Calculated properties

[HSE06 ΔSCF on r²SCAN+rVV10 geometries] clean monoclinic HfO2(001) surface, surface Hf atom (bonded to 5 O, and to 2 O of the adsorbate; 0.8 Å below the adsorbate-free surface's top heavy atom) beside reacted Si(OEt)4 (split into C6H15O3Si (on Hf and O) and C2H5O (on Hf)), at a coverage of 0.95/nm² (remark: its lab check passed, but had no case like this; the surface is metastable, as it has a lower form; other products may be lower; less sure for a transition metal in a compound): Hf 4f7/2 core-level shift with respect to the substrate line = 0.24 eV
[HSE] α-quartz SiO2 (space group P3_221), aluminum–carbon defect pair (AlSi–CSi), ground-state structure at each charge state q (remark: the supercell may bias an open shell's anisotropy; not checked against measurements): slope of the defect formation energy versus biaxial strain in the (001) plane (tensile positive) for charge state 0 = -13 meV/%, strain sensitivity of the defect formation energy under [100] uniaxial tensile stress, signed minimum over orientations (q = 0) = -26 meV/%, dE_f/dε for uniaxial stress ∥ [100] (ε > 0 in tension, q = 0, max. over orientations) = 29 meV/%